Ti₂TaHfO₈ (space group C2/m, #12)
functional: LAK
near-Fermi-level density of states (DOS, window half-width ≈ 0.4 eV): 0.213 states/eV per atom
degree of spin polarisation around EF: 87.07 %
max. atomic spin moment ms: 0.446 μB